Calculated properties

Crystal  Space group  System  Theory  Remark  Result
clean TiN(100) surface  -  reaction [C6H13S]* + MoCl5 → Cl* + [C6H13S]MoCl4 at a full inhibitor layer of hexanethiol (bound by HexSH → C6H13S* + ½ H2; 5.6 per nm²), less one molecule per cell,, 1.78 nm² of surface per supercell  rev-vdW-DF2//r²SCAN+rVV10  not checked against measurements  E(separated products) − E(separated reactants) -0.23 eV
amorphous Al2O3 with 7.2 OH per nm²  -  reaction OH* + imidazole → N2C3H3* + H2O, 1.11 nm² cell, gas at 10 Pa  transition-state theory on ωB97M-V//r²SCAN+rVV10  not checked against measurements; one patch of a glass that a learned potential made; other bonds change too; the slab has a lower form  EA (Arrhenius) for volatile product desorption at 250 °C 0.89 eV; log10 k in s⁻¹ for the product desorption step at 250 °C 7.9
formation of MoO(NH2)(OH)I2 from MoO2I2 and NH3 via gas-phase addition  -  -  ωB97X-D3(BJ)  -  charge on the molybdenum centre in the product by Hirshfeld partitioning 0.78 e
gas-phase dissociation SiMe3(NMe2) → SiMe2(NMe2) + CH3  -  -  ωB97M-V//ωB97X-D3(BJ)  not checked against measurements  bond dissociation energy (BDE) at 0 K 3.94 eV
NiAl  Pm-3m  Ti_Al–C_Ni pair with C off-center, isostructural with CsCl, 108 sites per supercell, pair at 4.54 Å with a nominal site separation of 4.75 Å, coordination shells sharing no host atoms, 1 nickel and 4 aluminum atoms around the carbon  DFT-r2SCAN  -  change in total relaxation volume on association of the two defects 0.1 Å3; maximum host-atom displacement 0.22 Å; Ti Bader charge 1.38 e; minimum Ti-Ni distance 2.46 Å; off-centre shift of titanium relative to its lattice site 0.01 Å; C Bader charge -2.42 e
H–La pair (neutral atoms, isolated)  -  lowest-lying electronic state obtained  scalar-relativistic r²SCAN  -  highest occupied one-electron energy level at an internuclear separation of 0.25 Å -3.35 eV; highest occupied one-electron energy level at an internuclear separation of 0.3 Å -3.35 eV; highest occupied one-electron energy level at an internuclear separation of 0.35 Å -3.34 eV; highest occupied one-electron energy level at an internuclear separation of 0.4 Å -3.32 eV; highest occupied one-electron energy level at an internuclear separation of 0.45 Å -3.29 eV; highest occupied one-electron energy level at an internuclear separation of 0.5 Å -3.20 eV
α-cristobalite SiO2(101) slab terminated by 4.9 single Si–OH groups per nm² of surface  -  etch step (*NH)(*O)2SiF + CH3F(g) → (*NH)(*O)SiF2 + *OCH3 (CH3F breaking the Si-O back bond; NH in place of one of the site's O neighbours), simulation box with 1.63 nm² in-plane area  transition-state theory on HSE06-D3(BJ)//r²SCAN+rVV10 with a CCSD(T) cluster correction  r2SCAN+rVV10 missed its lab check on barriers  decadic logarithm of the barrier-crossing frequency per vacant site in s⁻¹ from the gas at 1 Torr and 25 °C -53.1; decadic logarithm of the barrier-crossing frequency per vacant site in s⁻¹ from the gas at 1 Torr and 250 °C -29.8; decadic logarithm of the barrier-crossing frequency per vacant site in s⁻¹ from the gas at 1 Torr and 600 °C -17.1; log10 k (k in s⁻¹, reaction from the adsorbed state, 25 °C) -49.2; log10 k (k in s⁻¹, reaction from the adsorbed state, 250 °C) -23.4; log10 k (k in s⁻¹, reaction from the adsorbed state, 600 °C) -9.6
amorphous Ga2O3  -  Ga atom (bonded to 4 O at 1.83 to 1.89 Å) (the lower in coupling of 2 such), undefected host, quenched structure no. 3  DFT-r2SCAN  such values missed their lab check; a learned potential made the glass  C_Q(⁷¹Ga) -15.2 MHz; EFG tensor asymmetry 0.44